First-principles data

Within transition-state theory on ωB97M-V//r2SCAN+rVV10 with a CCSD(T) cluster correction, the etch step (*Ge)(*Si)SiF2 + HF(g) → (*Si)SiF3 + *GeH (HF breaking the Si-Ge back bond; once the site has reacted with 1 F2; Ge in place of one of the site's Si neighbours) on Si(100)-(2×1) passivated with one F per dimer atom (two per dimer) (simulation cell with a 1.18 nm² cross-section parallel to the surface) (remark: r2SCAN+rVV10 missed its lab check on barriers) is found to have a log10 of the gas-surface reaction rate per open site in s⁻¹ at 1 Torr and 25 °C, gas phase as the initial state of -19.0, a log10 of the gas-surface reaction rate per open site in s⁻¹ at 1 Torr and 250 °C, gas phase as the initial state of -9.7, a log10 of the gas-surface reaction rate per open site in s⁻¹ at 1 Torr and 600 °C, gas phase as the initial state of -4.7, a log10 of the kinetic constant in s⁻¹ for the adsorbed molecule passing over the barrier at 25 °C of -13.9, a log10 of the kinetic constant in s⁻¹ for the adsorbed molecule passing over the barrier at 250 °C of -2.8 and a log10 of the kinetic constant in s⁻¹ for the adsorbed molecule passing over the barrier at 600 °C of 3.1.
The etch step (*O)2(*S)SiF + HF(g) → (*O)(*S)SiF2 + *OH (HF breaking the Si-O back bond; S in place of one of the site's O neighbours) on α-cristobalite SiO2(101) with 4.9 single silanols per nm² (1.63 nm² cell) was studied in transition-state theory on ωB97M-V//r2SCAN+rVV10 with a CCSD(T) cluster correction (remark: r2SCAN+rVV10 missed its lab check on barriers), where its log10 of the gas-surface reaction rate per open site in s⁻¹ at 1 Torr and 25 °C, gas phase as the initial state equals -16.7, its log10 of the gas-surface reaction rate per open site in s⁻¹ at 1 Torr and 250 °C, gas phase as the initial state equals -8.5, its log10 of the gas-surface reaction rate per open site in s⁻¹ at 1 Torr and 600 °C, gas phase as the initial state equals -4.1, its log10 of the kinetic constant in s⁻¹ for the adsorbed molecule passing over the barrier at 25 °C equals -16.4, its log10 of the kinetic constant in s⁻¹ for the adsorbed molecule passing over the barrier at 250 °C equals -3.9 and its log10 of the kinetic constant in s⁻¹ for the adsorbed molecule passing over the barrier at 600 °C equals 2.7.
Within transition-state theory on r2SCAN+rVV10, the etch step (*Ge)(*Si)SiCl2 + HCl(g) → (*Si)SiCl3 + *GeH (HCl breaking the Si-Ge back bond; once the site has reacted with 1 HCl) on Cl-terminated Si0.5Ge0.5(100)-(2×1) surface with one Cl per dimer atom (simulation cell with a 1.22 nm² cross-section parallel to the surface) (remark: this method missed its lab check on barriers; includes the strain of a crowded layer; one random arrangement of the alloy) is found to have a log10 of the gas-surface reaction rate per open site in s⁻¹ at 1 Torr and 25 °C, gas phase as the initial state of -21.4, a log10 of the gas-surface reaction rate per open site in s⁻¹ at 1 Torr and 250 °C, gas phase as the initial state of -11.2, a log10 of the gas-surface reaction rate per open site in s⁻¹ at 1 Torr and 600 °C, gas phase as the initial state of -5.6, a log10 of the kinetic constant in s⁻¹ for the adsorbed molecule passing over the barrier at 25 °C of -15.1 and a log10 of the kinetic constant in s⁻¹ for the adsorbed molecule passing over the barrier at 250 °C of -4.0.